Computed values

Task: estimate the DFT-r2SCAN result for the (001) surface of orthorhombic CoCrHf [Amm2, #38].
Answer: surface energy 2.19 J m-2

Task: estimate the r²SCAN+rVV10 result for the (011) surface of orthorhombic Br₃CdIn [Pnma, #62] (remark: perhaps lowered by a distortion).
Answer: surface energy 0.30 J m-2